{"compound": "F-for-O substitution in the Ru(0001)/a-SiO2/Ru(0001) stack (excess O: 1.1 nm⁻²)", "system": "distance to the outermost electrode plane 4.6 Å, interface 1, in am-SiO2, coordination 2 Si, sheet density 10.5×10¹³ cm⁻²", "method": "LAK", "remark": "one site in one model", "defect charge state q at the Fermi level of the electrode [e]": 1, "electrons donated by the defect to the electrode (Bader)": 0.58, "charge state of the F atom by Bader charge partitioning [e]": -0.91}
{"compound": "interstitial H near the interface of ZrO2/SiO2 on Si(001)", "system": "1.7 Å into the amorphous SiO2 from interface 1, the upper (001) face of Si against SiO2, bonded to 1 O at charge +1, bonded to 1 Si at charge -1, Fermi level at the VBM of Si, against H2 molecules", "method": "r²SCAN", "remark": "one site in one model; probably a metastable form; not checked against measurements", "formation energy for a defect charge of +1 [eV]": 0.87, "formation energy for a defect charge of 0 [eV]": 2.32}
{"compound": "the aqueous cleavage of the Zn-O bond of Zn(OH)(H2O)2-OIn(OH)2(H2O) (a cluster model of an oxide of In, Ga, Zn or Sn, such as IGZO or ITO) by HF2⁻", "system": "3 further explicit waters, etchant at 1 mol/L, an alternative to the lowest path found, a path on which the metal first binds the new group", "method": "ωB97M-V/C-PCM//B3LYP-D4", "remark": "this method missed its lab check; the metal has fewer neighbors than in many solids, so may react far more easily than its film; the metal may hold too few waters; ωB97M-V's barriers on metals are below measured ones; forms with a further bridge, which can be much lower, were left out", "ΔG‡ at 25 °C (maximum rise in G from the reactants or any prior minimum) [kJ/mol]": 38.7}
{"compound": "Si–O bond cleavage by aqueous OH⁻ at Si(OH)2-O in the Si(OH)2O(SiH2O)2 ring (a cluster model of strained SiO2)", "system": "with 3 extra explicit water molecules and 1 M etchant, via an associative route", "method": "ωB97M-V/SMD//B3LYP-D4", "remark": "this method missed its lab check", "gas-phase electronic contribution to the activation free energy at 25 °C [kJ/mol]": 52.6, "continuum solvation contribution to ΔG‡ at 25 °C [kJ/mol]": 6.9, "ZPE contribution to ΔG‡ at 25 °C [kJ/mol]": -6.8, "thermal enthalpy contribution to the Gibbs free energy of activation at 25 °C [kJ/mol]": -3.2, "ΔG‡ − ΔH‡ at 25 °C (entropic term, −TΔS‡) [kJ/mol]": 8.0}
{"compound": "t-Hf0.5Zr0.5O2 (101) slab in vacuum (P42/nmc, 6 cation layers)", "system": "clean (1×2) surface unit cell, Hf planes alternating with Zr planes, indexed to a 3.6 × 3.6 × 5.2 Å bulk cell", "method": "PBEsol on r2SCAN+rVV10 geometries", "remark": "not checked against measurements", "surface energy per unit area (mean of both faces) [J m-2]": 1.19, "E_rel (reference: bulk monoclinic P21/c) [meV per cation]": 385.9, "energy of the uncleaved crystal above the bulk monoclinic phase (space group P21/c) [meV per cation]": 106.6, "magnitude of the vacuum potential step across the slab [eV]": 0.04}
{"compound": "reaction Mo(N(CH3)2)3(NH2)* → Mo(HN(CH3)2)(N(CH3)2)2(NH)* on Mo/N-terminated β-Mo2N(001)", "method": "optB88-vdW//rev-vdW-DF2", "remark": "the same calculation in rev-vdW-DF2 missed its lab check", "transition-state energy relative to the adsorbed reactant [eV]": 1.49}
{"compound": "reaction 1/2 [NiCl2]2(g) + 6 SiH3Cl(g) → NiSi2(s) + 4 SiCl2(g) + 9 H2(g)", "method": "ωB97M(2) with measured sublimation enthalpies and rev-vdW-DF2's formation energy of the solid", "remark": "the same calculation in ωB97M-V missed its lab check", "ΔH(298 K) of reaction [eV]": 2.54}
{"compound": "reaction MoH2(EtCp)* → MoH2* + (EtCp)* on Mo(110)", "method": "optB88-vdW//rev-vdW-DF2", "remark": "this method puts whole depositions too far uphill", "reaction energy relative to isolated adsorbed species, without coadsorbate interactions [eV]": 0.15}